Simulation summary

* AuIn4 in I41/a: r²SCAN (remark: doubtful: it includes the strain energy of another functional's geometry) ΔHf -0.15 eV per atom
* HfZrSnSe₆ in R3̄, R3̄-ordered, unlike-pair fraction 0%: MACE-MPA-0 (machine-learned potential) (remark: doubtful: it includes the strain energy of another functional's geometry) ΔHf -0.98 eV per atom
* Ba₂BiPO₆ in Fm3̄m: rMS-RPBEl ΔHf -1.96 eV per atom
* TaRhCu₄ in F4̄3m: GGA-PBEsol ΔHf -0.13 eV per atom
* ordered Sn₀.₅Ge₁.₅C₃ in I4̄m2: GGA-PBEsol ΔHf 0.88 eV per atom
* SnCdS₂ in P3̄m1: PET-OMat-S (machine-learned potential) ΔHf -0.41 eV per atom
* In₂ScBN₄ in R3m: PET-OMAD-S (machine-learned potential) ΔHf -0.32 eV per atom
* Na₂CuCl₃ in I4/mmm: SCAN ΔHf -1.51 eV per atom